Calculated properties

Formula & Space group & Case & Theory & Result \\
\hline
tetragonal Li₂PoO₄ & #91 & - & DFT (r2SCAN) & bulk modulus K 64 GPa \\
Al2Si2O7 & Pnma & - & DD-RSH-CAM & calculated difference between the lowest direct and fundamental band gaps (E_dir − Eg) in DD-RSH-CAM 0.00 eV \\
ZnGeP2 & P-4m2 & neutral Zn vacancy & r2SCAN with the RPA's correction & RPA-corrected zinc vacancy formation energy 2.91 eV \\
ScTiNiSi2 & C2/m & - & DFT (r2SCAN) & magnetization M 0.00 μB per atom \\